DFT results

The band of the Hf-O stretch of OH bonded to Hf (the lower in wavenumber of 2 such; one mode per cell) at the reacting site before the step O-H* + O-Hf(OH)3* → (O)2Hf(OH)2* + H2O (earlier: HfCl4 binds at O-H and loses Cl as HCl, then H2O replaces the grafted group's Cl with OH, releasing HCl (three times)) on amorphous SiO2 with 4.1 OH/nm² (1.5 nm² cell) was studied in PBEsol (remark: not checked against measurements; one small patch, and a learned potential made the glass), where its infrared intensity per cell for polarization perpendicular to the surface equals 7.6 km/mol.
Within optB86b-vdW on r2SCAN geometries, migration of the hafnium vacancy in C1 Hf1 (Fm-3m) (self-diffusion, rich limits set by the pure elements or spontaneous vacancies, ignoring other compounds) (remark: the same calculation in r2SCAN missed its lab check; a lower path may be missing; diffusion in real samples may be far faster) is found to have a Q with thermal equilibrium vacancies (Hf-rich limit) of 13.13 eV and a Q with thermal equilibrium vacancies (C-rich limit) of 11.71 eV.
the gas-phase protolysis GeCl2I2 + HI → GeClI3 + HCl was studied in ωB97X-D3(BJ), where its length of the new germanium–iodine bond in the first reaction product equals 2.46 angstrom, its Mayer bond order between the newly bonded Ge and I atoms in the first product equals 1.09, its Hirshfeld stockholder charge on the first product's germanium atom equals 0.26 e, its H-Cl bond length in the second product (bond formed by the reaction) equals 1.28 angstrom and its Mayer bond order (MBO) of the newly formed H–Cl bond in the second product equals 0.99.
the reaction Si2H6* → 2 SiH3* on Si-terminated tetragonal WSi2(112) precovered with 4.8 CH3 per nm² (1.24 nm² cell) was studied in rev-vdW-DF2 (remark: this method missed its lab check on clean surfaces' barriers; the barrier may be too high, as the path starts above the reactants' lowest state; the layer rearranges into a higher form than its reference, and a lower one may exist), where its intrinsic activation energy of the surface step, from the adsorbed reactant equals 1.75 eV, its Ea of the reverse step, with the products adsorbed apart as the reference equals 1.82 eV, its apparent activation barrier, referenced to the gas-phase reactant equals 1.50 eV and its transition-state destabilisation relative to the clean surface, both energies referenced to the gas (positive = less stable) equals 1.34 eV.
Within r2SCAN on r2SCAN+rVV10 geometries, 2H-WSe2 (P63/mmc) doped on the W site to V/(V + W) = 12.5% (2.0×10²¹ cm⁻³) (bulk layered crystal, periodic array of neutral dopants, at the undoped r2SCAN+rVV10 lattice, no spin-orbit coupling) (remark: not checked against measurements) is found to have a proportion of the CBM wavefunction residing on V of 18 % and an exchange splitting of the conduction band minimum (minority minus majority spin) of 0.079 eV.
gaseous Ge(iPr-amd) (name: (N,N'-diisopropylacetamidinato)germanium) was studied in ωB97M-V//ωB97X-D3(BJ) (remark: not checked against measurements), where its IE_ad equals 5.46 eV.
Within LAK on r2SCAN geometries, an O atom (bonded to 3 In and 1 Zn; 3.83 Å from the defect) at an O vacancy holding one H (charge -1; as H on metal; the missing O was bonded to 1 In and 2 Zn; nearest metals Zn at 1.8 Å, Zn at 2.0 Å, In at 2.1 Å, In at 3.3 Å and Ga at 3.4 Å) in amorphous indium gallium zinc oxide with an atomic ratio of In:Ga:Zn = 3:1:2 (remark: such values missed their lab check; a learned potential made the glass; it may ionize in a larger cell; metals trap two of the electrons, and in HSE06 such forms are almost never as stable as charge +1) is found to have a ¹⁷O quadrupolar coupling constant C_Q of -2.43 MHz.
Within PBEsol, a 6-atom Mo cluster on bare monoclinic ZrO2(-111) (lowest form found, unreacted with the surface) (remark: the same calculation in r2SCAN+rVV10 missed its lab check; rests on an intact structure that is metastable against reacting with the surface) is found to have an energy per atom to break the cluster up completely into isolated adatoms on the surface of 2.73 eV and an E_(N−1) + E1 − EN (adsorbed clusters and isolated adatom) of 3.57 eV.
Within RPBE//r2SCAN+rVV10, the etch step (*Si)GeHCl2 + H(g) → *Si• + GeH2Cl2(g) (H• breaking the last Ge-Si back bond, from the Ge side) on Si(111) surface with each topmost Si atom bonded to one H atom (1.15 nm² cell) (remark: not checked against measurements) is found to have a ΔE_ads prior to reaction (< 0 when bound) of 0.05 eV and a reaction energy ΔEr (free reactants → free products) of -1.25 eV.
A sulfur-for-oxygen substitution (S_{O}) in alpha-Ga2O3 was studied in HSE06 (remark: the host's gap may be too narrow), where its (4+/0) charge transition level above the VBM equals 1.94 eV and its (4+/0) charge transition level below the CBM equals 2.70 eV.
Within r2SCAN+rVV10 on rev-vdW-DF2 geometries, an ordered monolayer of the thiol C6HF5S (R-SH → RS* + ½ H2, R = pentafluorophenyl) on bare NiAl(110) (remark: not checked against measurements; a small difference, which magnifies errors) is found to have a reaction energy ΔEr per molecule inserted into the monolayer (from 2.89 to 3.46 molecules/nm², negative if downhill) of -1.6 eV and a reaction energy ΔEr per molecule inserted into the monolayer (from 3.46 to 4.33 molecules/nm², negative if downhill) of -1.3 eV.
the reaction Ni(C2H5)Cl* → Ni(C2H4)Cl* + H* on Al-terminated Ni2Al3(10-11) was studied in optB88-vdW//rev-vdW-DF2 (remark: the same calculation in rev-vdW-DF2 missed its lab check; the barrier may be too low, as DFT didn't follow the whole path), where its intrinsic activation energy of the surface step, from the adsorbed reactant equals 0.38 eV.
Within RPBE ΔSCF on r2SCAN+rVV10 geometries, an O atom (bonded to 3 Ir of the surface) of the adsorbed product of the step OH* → O* + H* (earlier: OH is adsorbed alone) on clean (111) surface of iridium (coverage 0.98 per nm²) (remark: the product may have lower forms) is found to have an O 1s binding energy (referenced to the Fermi level, calibrated to one measured line) of 530.28 eV.
A Ga atom (with a share of the trapped electrons; neighbours O at 1.90, 1.96 and 1.97 Å; nearest metal Zn at 2.38 Å; 2.71 Å from the defect) at an O vacancy holding one H (charge -1; as H on metal; the missing O was bonded to 1 Ga and 2 Zn; nearest metals Zn at 1.3 Å, Zn at 2.0 Å, Ga at 2.7 Å, Ga at 3.2 Å and Ga at 3.4 Å) in Ga-Zn-O in the amorphous phase (Ga:Zn at. ratio 1:2) was studied in r²SCAN (remark: not checked against measurements; a learned potential made the glass; metals trap two of the electrons, and in HSE06 such forms are almost never as stable as charge +1; without the cell's charged background, about 0.2 eV higher per unit of positive charge; with the core hole its sign may differ), where its initial-state Ga 1s core-level binding energy shift relative to the Ga average in the defect-free film equals -0.08 eV and its initial-state chemical shift of the Ga 1s XPS binding energy from the same atom's defect-free value equals -0.21 eV.
Within r²SCAN, the recoil ejection of O from the surface of monolayer of MoS2, then modified (S replaced by 2 O: 2.9 per nm²) (kick along the outward normal to the O atom, which has 1 O-Mo bond to the surface and is outermost, 1.40 nm² cell at 0 K) is found to have a r(O–Mo) of the bond to the substrate prior to the kick of 1.69 angstrom, a QTAIM charge of the kicked O atom prior to the kick of -0.64 e and a mean Bader charge on the bonded Mo neighbors before the kick of 2.11 e.
A defect pair of a substitutional nitrogen atom and a substitutional carbon atom (N_{Ge}–C_{Ge}) in Ge (at the measured lattice, charge -3, C1 symmetry, local vibrational mode: the 3rd highest of 5, mainly a stretch of Ge-N) was studied in r²SCAN, where its proportion of the vibrational mode's kinetic energy localised on the nitrogen of the defect equals 0.50, its proportion of the vibrational mode's kinetic energy localised on the carbon of the defect equals 0.35, its kinetic energy fraction of the mode localized on a Ge neighbor at 1.86 Å from the defect N equals 0.14 and its angle between ⟨110⟩ and the displacement of the defect N atom equals 20 °.
Within rev-vdW-DF2, a bilayer of WSiGeN4 (N-Si-N-W-N-Ge-N from the bottom) in AbBcBbA AcCbCcA stacking (sites lettered from the bottom, anions in capitals) (remark: not checked against measurements) is found to have an E_rel (reference: AbBcBbA BaAcAaB stacking) of 78.30 meV per unit cell, an interlayer distance between facing atomic planes of 3.453 angstrom and an electrostatic potential difference (vacuum above minus vacuum below) of -992.6 mV.
An H atom (of a hydroxyl; nearest O at 0.971 and 2.26 Å; its O has Ga at 2.10 Å (which has 5 O), Zn at 2.14 Å (5 O), In at 2.19 Å (6 O)) at interstitial H (charge -1; as a hydroxyl; nearest metals Ga at 2.3 Å, Ga at 2.5 Å, Ga at 2.6 Å, Zn at 2.6 Å and In at 2.6 Å) in amorphous indium gallium zinc oxide with an atomic ratio of In:Ga:Zn = 2:1:2 was studied in r²SCAN (remark: such values missed their lab check, which had only other elements; a learned potential made the glass; metals trap two of the electrons, and in HSE06 such forms are almost never as stable as charge +1; includes a lasting rearrangement of the glass), where its ²H C_Q equals 0.278 MHz and its η (EFG) equals 0.03.
Within rev-vdW-DF2, the Rh(acac)3* → Rh(acac)2* + acac* step on rhodium (111) bearing 3.8 adsorbed CO per nm² (1.57 nm² cell, acac: acetylacetonate) (remark: this method missed its lab check on clean surfaces' barriers; any barrier to entering the layer is left out; DFT didn't follow the whole path) is found to have an apparent activation barrier, referenced to the gas-phase reactant of -1.74 eV.
A Zn atom (bonded to 4 O; 3.49 Å from the defect) at an O vacancy with one H 4.2 Å away (charge -1; as H on metal; the missing O was bonded to 1 In and 3 Zn; the metals nearest to the vacant site are Ga at 1.5 Å, In at 1.8 Å, Zn at 2.5 Å, Zn at 2.6 Å and Zn at 3.3 Å) in amorphous In-Ga-Zn oxide (In:Ga:Zn = 1:1:4) was studied in HSE06 on r2SCAN geometries (remark: such values missed their lab check; a learned potential made the glass; metals trap two of the electrons, and in HSE06 such forms are almost never as stable as charge +1), where its ⁶⁷Zn C_Q equals 14.1 MHz.
Within HSE06 on r2SCAN geometries, a Zn atom (bonded to 4 O; 3.87 Å from the defect) at an O vacancy (charge 0; the missing O was bonded to 1 In, 1 Ga and 2 Zn; nearest metals Zn at 1.6 Å, Zn at 1.6 Å, In at 2.0 Å, Ga at 2.3 Å and Zn at 3.3 Å) in amorphous In-Ga-Zn oxide (In:Ga:Zn = 2:1:3) (remark: such values missed their lab check; a learned potential made the glass) is found to have a ⁶⁷Zn C_Q of -30.1 MHz.
Within LAK on r2SCAN geometries, an O atom (bonded to 4 Zn; 2.80 Å from the defect) at an O vacancy holding one H (charge +1; as H on metal; the missing O was bonded to 1 In and 3 Zn; nearest metals Zn at 1.8 Å, Zn at 2.0 Å, In at 2.4 Å, Zn at 2.5 Å and Zn at 3.0 Å) in In-Zn-O in the amorphous phase (In:Zn at. ratio 1:3) (remark: such values missed their lab check; a learned potential made the glass; the sign means little, as η is near 1) is found to have a ¹⁷O quadrupolar coupling constant C_Q of 1.33 MHz.
Within r2SCAN+rVV10, F-adsorbed Au(100) (θ = 3.0 F/nm², initially adsorbate-free surface) (1.34 nm² cell) is found to have a mean atoms-in-molecules (AIM) charge by Bader partitioning for added F with Au coordination number 2 of -0.64 e and a ⟨d(F–Au)⟩ for added F bonded to 2 Au of 2.185 angstrom.
C diffusion along the coincidence interface of Ru(0001) with N-terminated WC-type TaN(0001) (matched at 16:13 surface cells, rotated by 13.9°, TaN strained by 2.2% and 2.2%) was studied in r²SCAN (remark: this method missed its lab check; an idealized interface), where its Q = E_f + Em along [2-1-10] (E_f = 0 if no defect must form) equals 1.59 eV, its Q = E_f + Em along [01-10] (E_f = 0 if no defect must form) equals 1.59 eV, its change in diffusion activation energy from bulk to boundary (direction of lowest activation energy) equals 0.14 eV and its activation energy in the easiest direction minus the bulk value, plus the segregation energy equals -0.49 eV.